formula  space group  case  functional  remark  result
RbMgH$_3$  Pm$\bar{3}$m, #221  Ba at the Rb position (BaRb), substituted fraction x = 1/8  DFT-PBEsol  doubtful  net magnetic moment of the simulation cell (spin only) 0.424 μ_B; largest local spin magnetic moment μ$_{spin}$ 0.014 μ_B
PtAu  R$\bar{3}$m, #166  (10$\bar{1}$0) facet, 4.1-Å-thick slab  DFT-PBEsol  -  surface energy γ 1.63 J/m^2
orthorhombic CdP$_2$  -  (010) facet, 8.2-Å-thick slab  PBE+D3(BJ)  -  EA 4.17 eV
YBr  P-3m1  sheet, 1 layer  r2SCAN+D3(BJ)  -  cleavage energy E$_{cl}$ 0.23 J/m^2